First-principles data

| Compound | Space group | Functional | CBM spin splitting (HSE06) [meV] | CBM k-linear spin-splitting strength (HSE06+SOC) [eV Å] | HSE06 Rashba fraction of the CBM spin texture [%] | Fraction of the CBM spin texture along a single axis (HSE06) [%] | Overall single-axis fraction of the CBM spin texture (HSE06) [%] | Valley splitting at the valence band maximum (HSE06) [meV] |
|---|---|---|---|---|---|---|---|---|
| orthorhombic AuBiKRb | #40 | HSE06 with spin-orbit coupling | 39 | 0.89 | 32 | 97 | 53 | 0.000 |